PBEsol run on S phase (Al2CuMg), (0 0 1) facet, d_slab = 7.1 Å finished: density of states within about 0.2 eV of the Fermi energy = 0.507 states/eV per atom
r2SCAN run on tetragonal HLi4P (0 0 1) [I4_1/a], d_slab = 15.1 Å finished: E_surf = 0.73 J m⁻²
MEAM (force field) run on Fe2Co3 [I4/mmm] finished: volume = 11.5 A^3/atom
PBEsol run on trigonal ordered In0.75Al0.25N (11-20) [P3m1], d_slab = 8.6 Å finished: calculated energy gap = 0.62 eV